* ordered Ta0.5Nb0.5N (Imm2, No. 44), (100) face, d_slab = 5.9 Å: WC electronic density of states near the Fermi level (within about 0.2 eV) 0.556 states/eV per atom
* ordered Mg0.5Cd0.25Zn0.25O (P3m1, No. 156), Cl(O) center (next to 1 Mg and 3 Zn), dopant: Cl, 25%: PBE+D3 (remark: doubtful) total magnetization of the cell 0.002 Bohr magnetons, maximum atom-resolved spin moment 0.000 Bohr magnetons
* Sc2BiSbSe2Te4 (Pm, No. 6): GGA-PBEsol electron band mass 0.39 m_0
* damiaoite (In2Pt), Mg(In) center, dopant: Mg, 25%: GGA-PBE electronic density of states near the Fermi level (within about 0.4 eV) 0.391 states/eV per atom
* AlGa2As3 (Cm, No. 8), Zn(Ga) center (site 2 of 2), 12.5% zinc-substituted, -1.6% equibiaxial strain in (10-10) ∥ cubic {211}: GGA-PBE lattice parameter a 7.123 angstrom, b 4.006 angstrom, unit-cell parameter c 9.808 angstrom, mean distance between the dopant and its 4 nearest neighbours 2.451 angstrom, volume change per atom 0.002 %
* Al3Cu2Ni2 (C2/m, No. 12), (001) face, d_slab = 11.7 Å: GGA-PBE γ_surf 1.7 J m-2
* L11 PtCu (R-3m), (10-10) surface, 6.3 Å film: GGA-PBE work function 5.2 eV
* NbLiF6 (R-3, No. 148), Ru(Nb) center, site fraction 1/4: HSE06@PBE calculated HOMO-LUMO gap 3.809 eV, total magnetization of the cell 3 Bohr magnetons, maximum atom-resolved spin moment 2.106 Bohr magnetons